Within r2SCAN, cubic Cu₃Zn₃Te₂O₁₂ (space group I2₁3) is found to have a conduction-band effective mass of 5.90 mₑ.
Within r2SCAN, orthorhombic titanium iridium nitride Ti₆IrN₄ (space group Cmcm) is found to have a Bader volume averaged over Ti sites of 8.9 Å³, a Bader volume averaged over Ir sites of 24.9 Å³ and a Bader volume averaged over N sites of 11.6 Å³.
Within r2SCAN, orthorhombic strontium platinum germanide Sr₂Pt₃Ge₅ (space group Ibam) is found to have a N(EF) including spin-orbit coupling of 0.33 per eV per atom.
Within r²SCAN+U, ZnMn2F6 (space group Pnnm) is found to have a magnetization M of 0.0 μB/atom.